r²SCAN+rVV10 gives PdHgF₄ in I4/mcm a calculated band-gap energy of 0.74 eV.
DFT (r2SCAN) predicts that W₅Ta₃B₇ in Amm2 has a net spin moment of 0.00 μ_B/atom.
DFT (r2SCAN) predicts that CoMnSb in Fm3̄m has a cell volume per atom of 16.6 Å3/atom.
r²SCAN+rVV10 gives BeHCl in Cmc2₁ (orbitals: Be Cl H) a Be s contribution to the monolayer conduction band minimum of 1 %, a Be p contribution to the monolayer conduction band minimum of 73 %, a Cl s contribution to the monolayer conduction band minimum of 11 %, a Cl p contribution to the monolayer conduction band minimum of 4 % and a H s contribution to the monolayer conduction band minimum of 1 %.
PBE+U gives MoMnCoO₆ in P4̄2₁m a cell volume per atom of 10.7 Å3/atom.
DFT (r2SCAN) predicts that TiHoSi in P4/nmm (spin-paired calculation) has a crystal density of 6.59 g/cm3 and a N(EF) of 0.94 per eV per atom.
r²SCAN+rVV10 predicts that NaKSi₈ in P3m1 has a bulk modulus of 34 GPa.
DFT (r2SCAN) predicts that Mo₃CsS₃ in P6₃/m has a crystal density of 5.05 g/cm3, an E_hull (compound itself excluded from the hull) of -64 meV atom⁻¹ and a cohesive energy of 4.75 eV/atom.